Simulation summary

crystal & system & functional & N–C distance in the transition state, breaking bond [Å] & magnitude of the imaginary vibrational wavenumber at the saddle point, slab kept rigid [1/cm] & net atomic Bader charges summed over the adsorbate in the transition state [e] & ZPVE correction to the forward barrier height [eV] \\
\hline
reaction iPr-dad* → CH3CH(CH3)NCHCH* + CH3CH(CH3)N* on Ni/Si-terminated NiSi(010) (axes b < a < c) & iPr-dad: 1,4-diisopropyl-1,4-diazabutadiene & rev-vdW-DF2 & 2.09 & 355 & -1.98 & -0.08 \\
dissociation of adsorbed CH₂NC into adsorbed CH₂ and CN on the Si-terminated Mo₅Si₃(110) surface & - & rev-vdW-DF2 & 2.04 & 309 & -1.32 & -0.06 \\